First-principles data

Calculations on the reaction Si-C + HBr → Si-Br + H-C of one molecule with one Si-C bond in hydrogenated amorphous silicon carbon nitride (SiCN:H) with 39 at.% H (model composition Si36N22C28H54) (at one 1.87 Å bond picked for a low product, with the attacked Si bonded to 1 H, 1 N and 2 C, and the leaving C to 4 Si at angles of 104°, 108° and 129° to the bond) with r²SCAN+rVV10 (remark: the glass is a bond-switching model) yield a ZPE(pre-reaction complex) − ZPE(free molecule) − ZPE(empty glass) of 0.03 eV and a ZPE(products) − ZPE(free reactant molecule) − ZPE(empty glass) of 0.15 eV.
Calculations on the reaction B-O + HF → B-F + H-O of one molecule with one B-O bond in borophosphosilicate glass with three B and two P to 14 Si (modelled as Si28B6P4O75) (at one 1.36 Å bond picked for a low transition state, with the attacked B bonded to 3 O, and the leaving O to 1 B and 1 Si at an angle of 139° to the bond) with r²SCAN+rVV10 (remark: the glass is a bond-switching model) yield a ZPE(pre-reaction complex) − ZPE(free molecule) − ZPE(empty glass) of 0.08 eV.
Calculations on the reaction P-O + H2 → P-H + H-O of one molecule with one P-O bond in glassy phosphosilicate network of composition Si32P4O74 with 0.125 P atoms per Si (at one 1.57 Å bond picked as typical, with the attacked P bonded to 4 O, and the leaving O to 1 P and 1 Si at an angle of 153° to the bond) with r²SCAN+rVV10 (remark: the glass is a bond-switching model) yield a ZPE(pre-reaction complex) − ZPE(free molecule) − ZPE(empty glass) of 0.07 eV and a ZPE(products) − ZPE(free reactant molecule) − ZPE(empty glass) of 0.30 eV.
Calculations on the reaction B-N + HF → B-F + H-N of one molecule with one B-N bond in amorphous SiBCN with 8% H (modelled as Si28B24N54C8H10) (at one 1.44 Å bond picked for a low transition state, with the attacked B bonded to 3 N, and the leaving N to 1 H, 1 B and 1 Si at angles of 116° and 118° to the bond) with r²SCAN+rVV10 (remark: the glass is a bond-switching model; this glass's gap and easiest reactions may be those of defects) yield a ZPE(pre-reaction complex) − ZPE(free molecule) − ZPE(empty glass) of 0.06 eV.
Calculations on the reaction B-O + H2O → B-OH + H-O of one molecule with one B-O bond in borosilicate glass with an atomic ratio B:Si = 4:15 (modeled as Si30B8O72) (at one 1.37 Å bond picked for a low transition state, with the attacked B bonded to 3 O, and the leaving O to 1 B and 1 Si at an angle of 124° to the bond) with r²SCAN+rVV10 (remark: the glass is a bond-switching model) yield a ZPE(pre-reaction complex) − ZPE(free molecule) − ZPE(empty glass) of 0.12 eV, a change in zero-point energy from the isolated gas molecule and empty glass to the transition state of 0.00 eV and a ZPE(products) − ZPE(free reactant molecule) − ZPE(empty glass) of 0.12 eV.
Calculations on the reaction Si-H + H2O → Si-OH + H2 of one molecule with one Si-H bond in Si44N62H26 supercell representing amorphous SiN:H with 20 at% H (at one 1.48 Å bond picked as typical, with the attacked Si bonded to H at 1.48, N at 1.74, N at 1.75 and N at 1.78 Å, and the leaving H to 1 Si) with r²SCAN+rVV10 (remark: the glass is a bond-switching model) yield a ZPE(pre-reaction complex) − ZPE(free molecule) − ZPE(empty glass) of 0.08 eV, a change in zero-point energy from the isolated gas molecule and empty glass to the transition state of -0.04 eV and a ZPE correction to the reaction energy (relative to the free gas and the empty glass, by-product removed to the gas phase) of -0.15 eV.
With r²SCAN+rVV10, we obtain for the reaction Si-O + NH3 → Si-NH2 + H-O of one molecule with one Si-O bond in porous OSG low-k dielectric (SiCOH) with Si:CH3 = 3:2 (represented by Si27C18O45H54) (at one 1.63 Å bond picked as typical, with the attacked Si bonded to 4 O, and the leaving O to 2 Si at an angle of 137° to the bond) (remark: the glass is a bond-switching model) a ZPE(pre-reaction complex) − ZPE(free molecule) − ZPE(empty glass) of 0.11 eV and a ZPE(products) − ZPE(free reactant molecule) − ZPE(empty glass) of 0.08 eV.
Calculations on the reaction Si-N + H2 → Si-H + H-N of one molecule with one Si-N bond in H-containing amorphous SiOCN (11 at.% H, simulated as Si40O40N18C10H14) (at one 1.73 Å bond picked for a low transition state, with the attacked Si bonded to 2 O, 1 N and 1 C, and the leaving N to 3 Si at angles of 107° and 135° to the bond) with r²SCAN+rVV10 (remark: the glass is a bond-switching model) yield a ZPE(pre-reaction complex) − ZPE(free molecule) − ZPE(empty glass) of 0.04 eV.
Calculations on the reaction Si-O + H2 → Si-H + H-O of one molecule with one Si-O bond in fluorosilicate glass (SiOF) with 7% F (modelled as Si36F8O68) (at one 1.63 Å bond picked for a low product, with the attacked Si bonded to 4 O, and the leaving O to 2 Si at an angle of 123° to the bond) with r²SCAN+rVV10 (remark: the glass is a bond-switching model) yield a ZPE(pre-reaction complex) − ZPE(free molecule) − ZPE(empty glass) of 0.08 eV, a change in zero-point energy from the isolated gas molecule and empty glass to the transition state of 0.11 eV and a ZPE(products) − ZPE(free reactant molecule) − ZPE(empty glass) of 0.25 eV.
Calculations on the reaction Si-N + NH3 → Si-NH2 + H-N of one molecule with one Si-N bond in Si4O5N2 glass (at one 1.81 Å bond picked for a low transition state, with the attacked Si bonded to 2 O and 2 N, and the leaving N to 3 Si at angles of 86° and 150° to the bond) with r²SCAN+rVV10 (remark: a learned potential made the glass; other bonds change too) yield a ZPE(pre-reaction complex) − ZPE(free molecule) − ZPE(empty glass) of 0.15 eV.
Calculations on the reaction Si-N + NH3 → Si-NH2 + H-N of one molecule with one Si-N bond in hydrogenated amorphous silicon carbon nitride (SiCN:H) with 21 at.% H (model composition Si46N32C26H28) (at one 1.81 Å bond picked as typical, with the attacked Si bonded to 3 N and 1 C, and the leaving N to 3 Si at angles of 113° and 121° to the bond) with r²SCAN+rVV10 (remark: the glass is a bond-switching model; this glass's gap and easiest reactions may be those of defects) yield a ZPE(pre-reaction complex) − ZPE(free molecule) − ZPE(empty glass) of 0.12 eV.